Calculated properties

In the lab, unstrained MnAl (τ, P4/mmm) shows an ordered moment of 1.94 μB (for Mn). Within WC, MnAl [P4/mmm] (+3% uniaxial strain along [110], other dimensions held) is found to have a density of states within about 0.2 eV of the Fermi level of 0.547 states/eV per atom, a mean Fermi velocity of 4.539 10⁵ m/s, a spin polarisation near the Fermi level of -40.79 % and a largest spin moment on one atom of 2.231 μB. Within rVV10, triclinic C₆H₂Ga₂Cl₂O₄ [P1̄] (uniaxially strained by +1.6% along [100]) is found to have a theoretical band gap of 0.76 eV. rhombohedral CrP₂Se₆ [R3] (+1.5% (0001) biaxial strain) was studied in rev-vdW-DF2, where its density of states within about 0.2 eV of the Fermi level equals 0.482 states/eV per atom, its spin polarisation near the Fermi level equals 93.69 %, its largest spin moment on one atom equals 2.429 μB, its energy relative to the unstrained cell equals 2.546 meV/atom and its mean in-plane stress, positive in tension equals 1.107 GPa. Within WC, rhombohedral elemental rhodium [R3̄m] (under an applied pressure of 6 GPa) is found to have a density of states within about 0.2 eV of the Fermi level of 1.494 states/eV per atom and a mean Fermi velocity of 4.083 10⁵ m/s.